Task: estimate the DFT-r2SCAN result for rhombohedral Mn3Nb(PO4)6 (space group R3).
Answer: calculated whole band gap of the insulating spin 2.64 eV